Formula & Space group & System & Theory & Remark & Result & measured \\
\hline
magnesia & - & substitutional copper on the magnesium site (CuMg), sublattice concentration 1/16 & HSE06 & - & theoretical maximum gap around the Fermi energy 3.276 eV; theoretical energy of the lowest unoccupied state relative to the highest occupied state 1.430 eV; total spin moment per cell 1 μB; maximum local spin moment 0.708 μB & undoped MgO (Fm-3m): band gap = 7.7 eV (direct, optical) \\
In5GaP3As3 & Cm & - & PBE & - & In$_2$PAs–Ga$_2$PAs mixing energy (Cm endmembers as reference) 10.13 meV/atom & - \\
AlCu & C2/m & - & r2SCAN & - & unit cell dimension a 8.429 angstrom; lattice parameter b 3.644 angstrom; unit-cell parameter c 7.658 angstrom; mass density 5.697 g cm⁻³; ⟨d$_{NN}$⟩ 2.574 angstrom; angle between the a and c axes of the conventional cell 116.2 degrees & AlCu (body-centered orthorhombic): density = 5.13 g/cm³ \\
orthorhombic FeCoNi$_2$ & No. 47 & (110) face, t$_{film}$ = 6.0 Å & PBEsol & - & vacuum work function 5.14 eV & - \\
AlN & - & sheet & HSE06@PBE & - & theoretical energy band gap 4.08 eV & - \\
orthorhombic Ta$_2$W$_2$CN$_3$ & No. 35 & neutral nitrogen vacancy (VN) (next to 4 Ta and 2 W), 32 atoms per supercell & r2SCAN & - & density of states within about 0.4 eV of the Fermi energy 0.269 states/eV per atom & - \\
monoclinic Rh$_3$Te$_4$ & No. 12 & (001) face, t$_{film}$ = 17.8 Å & PBEsol & - & E$_{surf}$ 1.19 J m-2 & - \\
ZrGa2-type TiAl$_2$ & - & neutral aluminum vacancy (VAl) (site 3 of 3), 36 atoms per supercell & PBE & - & average displacement of first-nearest-neighbor atoms away from the defect site -0.010 angstrom; max. displacement of host atoms 0.062 angstrom & - \\
monoclinic Pt$_3$TeS$_3$Se$_2$ & No. 8 & - & PBE+D3(BJ) & doubtful & density of states within about 0.4 eV of the Fermi energy 0.235 states/eV per atom & - \\
monoclinic Zn$_6$Se$_3$TeS$_2$ & No. 3 & - & r2SCAN & - & theoretical maximum gap around the Fermi energy 1.002 eV; theoretical energy of the lowest unoccupied state relative to the highest occupied state 1.002 eV & - \\
AuAg & P-6m2 & (11-20) surface, 7.3 Å film & PBEsol+D3(BJ) & doubtful: it includes the strain energy of another functional's geometry & E$_{surf}$ 1.88 J m-2 & - \\
Ge3SiO8 & Cmmm & neutral Si-on-Ge antisite (site 1 of 2), 24-atom cell, from the pure elements & PBEsol & doubtful: it includes the strain energy of another functional's geometry & E$_f$ -2.69 eV & - \\
2H-molybdenum ditelluride & - & 2D form, 4-layer-thick film & vdW-DF-cx & - & ionization potential (IP) 4.75 eV & MoTe2 (P63/mmc): ionisation energy = 4.9 eV ((0001) face, photoemission) \\
rhombohedral LuRuS$_2$ & No. 166 & (11-20) face, t$_{film}$ = 3.9 Å & PBE & - & vacuum work function 4.02 eV & - \\
Li3Pb & Fm-3m & In substituting for Pb, 1 in 8 & PBEsol & - & unit cell dimension a 6.602 angstrom; average of the 8 shortest interatomic distances from the doping site 2.884 angstrom; relative change in mean atomic volume -0.141 % & - \\
monoclinic MgZn$_5$O$_6$ & No. 8 & substitutional iron on the zinc site (FeZn) (site 3 of 5), dopant: Fe, 20% & PBE0 & - & theoretical energy of the lowest unoccupied state relative to the highest occupied state 1.226 eV; total spin moment per cell 4 μB; maximum local spin moment 3.293 μB & - \\